LDA+U predicts that the point defect Va_Ba^0 in Cu2UBa2S5 (space group C2/m, #12) (30-atom supercell) (remark: doubtful: the moment doesn't fit the electron count, so bands are partly filled on this k-mesh) has a net spin magnetic moment per cell of 4.304 μ_B and a largest on-site spin moment of 1.682 μ_B.
r²SCAN+rVV10 gives the point defect Fe_Zn in zinc-blende ZnSe (space group F-43m, #216) (1 out of 27) a net spin magnetic moment per cell of 4 μ_B and a largest on-site spin moment of 3.423 μ_B.
r2SCAN predicts that the point defect Al_Ge in Ga2Ge2O7 (space group C2/m, #12) (1 out of 6) has a net spin magnetic moment per cell of 1 μ_B and a largest on-site spin moment of 0.597 μ_B.
BLYP gives the point defect Sn_Sb^0 in a sheet of BiSnSbTe4 (28-atom supercell) (remark: doubtful) a net spin magnetic moment per cell of 0.000 μ_B and a largest on-site spin moment of 0.000 μ_B.
MVS gives the point defect In_Ge in orthorhombic magnesium germanium nitride (1 out of 8) a net spin magnetic moment per cell of 0.928 μ_B and a largest on-site spin moment of 0.149 μ_B.
PBEsol+SOC gives the point defect Va_Cr^0 in CrBiF6 (space group R-3, #148) (32-atom supercell) a net spin magnetic moment per cell of 5.993 μ_B, a largest on-site spin moment of 2.253 μ_B and a maximum on-site orbital magnetic moment (absolute value) of 0.088 μ_B.
TASK predicts that Gd substituting for Ta in M'-YTaO4 (space group P2/c) (1 in 4) has a net spin magnetic moment per cell of 5 μ_B and a largest on-site spin moment of 6.705 μ_B.
r2SCAN gives N substituting for O in PuO2 (space group Fm-3m) (1 in 16) a net spin magnetic moment per cell of 31 μ_B and a largest on-site spin moment of 4.047 μ_B.
WC gives the point defect Va_Bi^0 (6-fold site) in Bi4Sc2Ba3 (space group C2/m, #12) (27-atom supercell) a net spin magnetic moment per cell of 2.992 μ_B and a largest on-site spin moment of 0.651 μ_B.
r²SCAN+D3(BJ)-ATM gives a neutral As vacancy (site 1 of 4) in In2PAs (space group P3m1) (48-atom cell) (remark: doubtful: the moment doesn't fit the electron count, so bands are partly filled on this k-mesh) a net spin magnetic moment per cell of 0.875 μ_B and a largest on-site spin moment of 0.080 μ_B.
PBEsol gives Ag substituting for Ti in ramsdellite TiO2 (space group Pnma) (1 in 8) a net spin magnetic moment per cell of 0.994 μ_B and a largest on-site spin moment of 0.295 μ_B.
r²SCAN+D4 gives Si substituting for B in HZn2BO4 (space group P21) (25% Si) a net spin magnetic moment per cell of 1 μ_B and a largest on-site spin moment of 0.109 μ_B.
B3PW91 predicts that the point defect In_P^0 (site 1 of 7) in Ga5In3P7As (space group Pmm2, #25) (32-atom supercell) (remark: doubtful) has a net spin magnetic moment per cell of 0.000 μ_B.
PBEsol predicts that the point defect F_C in copper(I) tetracyanoborate (CuBC4N4) (space group P-43m, #215) (1 out of 16) has a net spin magnetic moment per cell of 1 μ_B and a largest on-site spin moment of 0.642 μ_B.
rVV10 gives As substituting for S (site 4 of 5) in Zr2Sn2S5Se3 (space group P3m1) (1 in 20) (remark: doubtful: the moment doesn't fit the electron count, so bands are partly filled on this k-mesh) a net spin magnetic moment per cell of 0.627 μ_B and a largest on-site spin moment of 0.173 μ_B.
r2SCAN predicts that Mo substituting for Si in orthorhombic BeSiN2 (space group Pna21) (1 in 8) has a net spin magnetic moment per cell of 2 μ_B.